We ran DFT-PBEsol on LaPt₂Ga (P6₃/mmc, #194) and found that its theoretical band gap is 0.0 eV.
We ran HSE06+D3 on TiHf2S5Se (Cm) and found that its theoretical band gap is 1.2 eV.
When InSiO₃ (P-31m, #162) (-3% uniaxial strain along [1-100], other dimensions held) is calculated with GW (G0W0 from r2SCAN), the theoretical band gap is 4.5 eV.
We ran hybrid DFT (HSE06) on SrAg4Zn (P-6m2) (+2% biaxial strain in the (0001) plane) and found that its theoretical band gap is 0.0 eV.
When FeRh3Al2 (P4/mmm) (-0.8% biaxial strain in the (001) plane) is calculated with DFT (LDA), the theoretical band gap is 0.0 eV.
When C2H4P4 (Cc) is calculated with PBEsol+D3, the theoretical band gap is 1.2 eV.
We ran r2SCAN+D4 on C₈H₆N₂O₂S₄ (P-1, #2) and found that its theoretical band gap is 1.3 eV.
We ran M06-SX on C₂₂H₁₂S₂ (P2₁, #4) (at 4 GPa) and found that its theoretical band gap is 2.0 eV.